- CoPt3 [P-6m2]: r2SCAN unscreened plasma energy of free electrons 7.06 eV, least unscreened plasma energy over polarisations 5.24 eV, plasmonic quality −ε1/ε2 at 633 nm 0.62, sunlight absorbed by an opaque piece 27 %, daylight through a 10 nm film 18 %, width of hyperbolic range 0.00 eV
- V$_{4}$NbHf [F$\bar{4}$3m]: r2SCAN mean Bader basin volume (Hf) 15.5 Å³, mean Bader basin volume (Nb) 18.6 Å³, mean Bader basin volume (V) 14.9 Å³
- ZnH$_{4}$C$_{4}$O$_{4}$ (zinc succinate) [C2/c]: r2SCAN shifted to the HSE06 gap onset of direct absorption at 1 per μm 7.00 eV, computed onset above band gap 0.10 eV, onset of direct absorption at 10 per μm 7.24 eV, direct absorption at 589 nm 0.00 per μm, efficiency of an ideal solar cell 0.5 μm thick by direct absorption 0.0 %
- Sn(SO4)2·2H2O [P21/c]: r2SCAN+rVV10 shifted to the HSE06 gap onset of direct absorption at 1 per μm 6.26 eV, computed onset above band gap 0.49 eV, onset of direct absorption at 10 per μm 6.69 eV, direct absorption at 589 nm 0.00 per μm, efficiency of an ideal solar cell 0.5 μm thick by direct absorption 0.0 %